Formula; Symmetry; Functional; Average volume per atom [Å³/atom]
BaIn2Te4; I422; r2SCAN+SOC; 38.6